- lead scandium tantalate (Pb2ScTaO6) (P4/mmm): mBJ (remark: doubtful) harmonic average of the effective mass of holes over crystal directions 0.632 mₑ
- LaSn2BiO6 (R-3), keeping the LaSn2TaO6 lattice: LAK harmonic average of the effective mass of holes over crystal directions 1.406 mₑ
- BaLaNO (R3m), -2.4% equibiaxial strain in (0001): PBEsol+D3(BJ) harmonic average of the effective mass of holes over crystal directions 1.024 mₑ
- CH7N7O4 (Pc), -3% equibiaxial strain in (001): LDA (remark: doubtful) harmonic average of the effective mass of holes over crystal directions 3.608 mₑ